Calculated properties

At the GLLB-SC level, ScGaN2 (P3m1) shows a theoretical minimum direct energy gap of 3.639 eV.

According to PBEsol, SnPbGeSiO8 (P2) has an average nearest-neighbor distance around Ge (CN = 6) of 1.948 Å and an average nearest-neighbor distance around Pb (CN = 6) of 2.151 Å.

According to PBE+D3(BJ), an isolated sheet of ZrAsBr (P3m1) (number of layers: 1) (remark: doubtful) has a harmonic mean of the directional hole effective masses of 0.735 m_0.

At the vdW-DF-C09 level, the point defect V_O (q = 0) (site 2 of 4) in KLaTi₂O₆ (Cm) (30-atom host supercell, chemical potentials taken from the elemental phases) (remark: doubtful: it includes the strain energy of another functional's geometry) shows a formation enthalpy of 5.52 eV.

At the PBEsol level, HfZrN₂ (I4₁/amd) shows a ΔH_f of -1.97 eV atom⁻¹.

According to PBE, YNbO₄ (010) (Imm2) (film thickness 13.2 Å) has an electron affinity χ of 2.85 eV.

According to PBE, Sr₂ZnTeO₆ (Fm3̄m) has an isotropic aggregate V_P of 5.839 km/s, an isotropic aggregate V_S of 3.244 km/s and an elastic-constant Debye temperature T_D of 451.5 K.

According to PBE, ZrAs₂ (001) (Pnma) (film thickness 9.1 Å) has a surface energy of 1.17 J/m^2.